First-principles data

[GGA-PBEsol] Si-doped tetragonal HfO₂ (P42/nmc) with 6.25% of the cation sites substituted, relaxed lattice parameters and positions (zero stress), one Hf₃₀Si₂O₆₄ SQS, no configurational averaging (remark: not checked against measurements; the tetragonal cell is distorted, and is tetragonal only on average; the cell is held, and may deform if free): average high-frequency dielectric constant ε_∞ = 5.05
[RPBE//r2SCAN+rVV10] W(110), with half a layer of O in threefold hollows (2×1), reaction BuSH → SBu* + H* (by S-H scission, on the surface's metal atoms; BuSH = butanethiol), 1.13 nm² cell (remark: not checked against measurements): ΔE_rxn (separated reactants → adsorbed products, surface annealed) = -1.21 eV
[a collision-limit estimate on ωB97M(2)//PBE0-D3(BJ)] gas-phase reaction SiH3(OCH2CF3) → SiH3 + OCH2CF3 (remark: not checked against measurements): upper limit of log10 k∞ (k∞ in s⁻¹) at 200 °C = -32.9, upper limit of log10 k∞ (k∞ in s⁻¹) at 300 °C = -23.8, upper limit of log10 k∞ (k∞ in s⁻¹) at 400 °C = -17.5
[GGA-PBEsol] N-doped Σ3(110) twist grain boundary in bcc molybdenum, area per solute atom of 0.84 nm² (remark: the same calculation in r2SCAN missed its lab check): energy change on moving the solute from an interstitial site in bulk Mo to the most stable segregation site = -1.35 eV
[r2SCAN-D4//ωB97X-D3(BJ)] the gas-phase ion-pair formation e⁻ + InMe(NH2)2 → In(NH2)2⁺ + CH3⁻ + e⁻ (remark: not checked against measurements): thermodynamic threshold energy at 0 K = 9.31 eV
[scalar-relativistic r2SCAN] isolated B⁰–Os⁰ atom pair, pair energy minus the sum of the isolated-atom energies, lowest state found (remark: not checked against measurements): E_int at R = 0.5 Å = 588.4 eV, E_int at R = 0.6 Å = 328.0 eV
[RPBE] Ru in P6₃/mmc, #194, Ge solute–vacancy exchange jump into a neighboring Ru site, hop length 2.64 Å, hop vector (0.33, 0.67, 0.5) in units of the lattice vectors a, b, c (remark: not checked against measurements): migration barrier = 0.49 eV
[ωB97M(2)//PBE0-D3(BJ)] gas-phase reaction Te(tBu)2 + H2O → Te(tBu)(OH) + isobutane (remark: not checked against measurements): reaction enthalpy change, ΔH_rxn (298 K) = 16.5 kJ/mol
[ωB97M-V//ωB97X-D3(BJ)] gas-phase dissociation GaMe2(nBu) → GaMe(nBu) + CH3 (remark: not checked against measurements): BDE at 0 K = 3.25 eV
[DD-PBE0 on HSE06 geometries] α-Al₂O₃ in R3̄c, #167, Si-vacancy pair (Si_Al–V_O), charge 0, spin 1/2, about C1 symmetry, nucleus: O with 4 Al at 1.84 to 2.04 Å, 4.18 Å from the atom with the most spin (remark: this charge is never the stable one): isotropic ¹⁷O HFCC = -57.4 MHz, ¹⁷O anisotropic HFCC A_aniso (A∥ = A_iso + 2A_aniso) = -5.75 MHz, ¹⁷O C_Q = 2.52 MHz, Voronoi spin population of the atom = 0.052 electrons
[PBE0-D3(BJ)//ωB97X-D3(BJ)] dissociative ionization of gas-phase MoCl₂(OH) by electron impact to give MoCl(OH)⁺ + Cl + 2e⁻ (remark: not checked against measurements): thermodynamic threshold energy at 0 K = 12.04 eV
[rev-vdW-DF2] HN(CH3)2 adsorbed on Si-terminated tetragonal MoSi2(112) precovered with 14.5 Si per nm², 1.24 nm² cell (remark: the surface itself rearranges; the layer rearranges into a higher form than its reference, and a lower one may exist; the layer is metastable): Bader net charge Q_ads = -0.01 e, adsorbate-induced work function change = -0.79 eV, highest harmonic vibrational frequency of the adsorbate = 3244 cm^-1
[TASK on r2SCAN geometries] F-43m phase of InP with Be-for-In substitution at 6.25% of the In positions (doping level 1.2×10²¹ cm⁻³), neutral dopants in a periodic supercell, lattice constants fixed at the undoped r2SCAN+rVV10 values, without SOC (remark: not checked against measurements): band velocity renormalization v/v_undoped at the Fermi surface (corrected for Brillouin-zone folding) = 0.96, retained spectral weight (unfolded band, Fermi surface) = 96 %, Be-projected weight of the band at E_F = 0.8 %, replaced-atom character of the undoped band at the Fermi surface = 1.6 %
[r2SCAN+rVV10] β-Si₃N₄(0001) with respective NH₂ and NH surface densities of 6.0 and 6.0 nm⁻², reaction N-H* + SiH2I2 → N-SiHI2* + H2 (first ligand exchange), in-plane supercell area of 1.50 nm² (remark: charges from the smooth valence density): transition-state Bader charge of the reacting nitrogen atom = -1.92 e, transition-state Bader charge of the reacting silicon atom = 2.48 e
[HSE06 on r2SCAN geometries] amorphous InGaZnO_x (In/Ga/Zn molar ratio 2/1/1), In atom (with a share of the trapped electrons; neighbours O at 2.12, 2.18, 2.20 and 2.33 Å; nearest metal In at 2.98 Å; 1.92 Å from the defect) at an O vacancy (charge 0; the missing O was bonded to 4 In; nearest metals In at 1.7 Å, In at 1.9 Å, In at 2.4 Å, In at 2.7 Å and In at 3.6 Å) (remark: such values missed their lab check, which had only other elements; a learned potential made the glass; the sign means little, as η is near 1): quadrupole coupling constant C_Q of ¹¹⁵In = 136 MHz, η_Q = 0.91
[transition-state theory on optB88-vdW//r2SCAN+rVV10] a-HfO₂ with an OH site density of 6.7 sites/nm², reaction Hf(NMe2)4 → HfC8H24N4(H)* (in which the surface's O-H bond parts, with what it took from the surface in brackets; Hf(NMe2)4 = tetrakis(dimethylamido)hafnium) at a full inhibitor layer of pivalic acid (bound by tBuCOOH + OH* → C5H9O2* + H2O; 3.3 per nm²), less one molecule per cell,, supercell area 1.19 nm², p_gas = 10 Pa (remark: not checked against measurements; an unconfirmed saddle; one patch of a glass that a learned potential made; with estimated vibrations): log10 of the first-order rate constant for reaction of the adsorbed species, in s⁻¹, at 250 °C = 2.8
[r2SCAN+rVV10] Ti adatom on bare AlN(101̄0) (remark: the adatom is metastable, as it's lower once it enters or rearranges the surface): shortest adatom–N bond length at the global-minimum site = 2.02 angstrom, adsorption height at the most stable site, measured from the clean surface's topmost atom = 1.49 angstrom, Bader charge at the most stable site = 0.84 e, adatom local spin magnetic moment, magnitude, by Hirshfeld analysis at the energetically most favorable site = 1.33 μB
[r2SCAN+rVV10] F-substituted monolayer MoS₂ with 11.5 S atoms per nm² replaced, surface area of 1.40 nm² per cell: vacuum-level shift ΔE_vac from the unmodified surface, with the slab-interior potential as reference = -0.52 eV
[r2SCAN+rVV10] 4-atom Co cluster on α-cristobalite SiO₂(101) with 4.9 F per 100 Å², energetically best mounded or standing shape: minimum Co–Co distance within the cluster = 2.26 angstrom, minimum distance to surface O atoms = 1.99 angstrom, Q_Bader of the cluster = 0.92 e, total Hirshfeld spin moment of the cluster = 7.8 μB, metal–support adhesion energy of the whole cluster, with the free cluster held in its adsorbed shape (positive if bound) = 1.47 eV
[RPBE//rev-vdW-DF2] cyclo[C(CHC)CCCHCH]* → CCHCHC(C)CHC* on Rh(211) (remark: not checked against measurements): reaction energy for separately adsorbed reactants and products = -0.37 eV
[a collision-limit estimate on ωB97M-V//PBE0-D3(BJ)] the gas-phase reaction W(NtBu)2H2 → W(NtBu)2H + H (remark: not checked against measurements): upper limit of log10 k∞ (k∞ in s⁻¹) at 200 °C = -20.3, upper limit of log10 k∞ (k∞ in s⁻¹) at 300 °C = -13.8, upper limit of log10 k∞ (k∞ in s⁻¹) at 400 °C = -9.2
[r²SCAN] amorphous gallium zinc oxide with an atomic Ga:Zn ratio of 2:1, O atom (bonded to 3 Ga; 2.66 Å from the defect) at an O vacancy holding two H (charge +2; as one H on metal and a hydroxyl; the missing O was bonded to 3 Ga; nearest metals Ga at 1.6 Å, Ga at 2.0 Å, Ga at 2.3 Å, Zn at 3.1 Å and Ga at 3.2 Å) (remark: such values missed their lab check; a learned potential made the glass): C_Q (e²qQ/h) of ¹⁷O = 5.95 MHz, η_Q = 0.36
[r2SCAN+rVV10] pseudomorphic Ag/W(110): lower principal misfit strain (positive if stretched) (against its own fcc (111)) = -10.5 %, higher principal misfit strain (positive if stretched) (against its own fcc (111)) = 9.7 %, coherency strain relative to bcc (110) with the same volume per atom (tensile positive) = -2.3 %
[LAK on r2SCAN geometries] amorphous indium zinc oxide with an atomic In:Zn ratio of 1:1, Zn atom (bonded to 4 O at 1.95 to 2.12 Å), quenched structure 1, no defects (remark: such values missed their lab check; a learned potential made the glass; the sign means little, as η is near 1): ⁶⁷Zn quadrupolar coupling constant C_Q = 19.8 MHz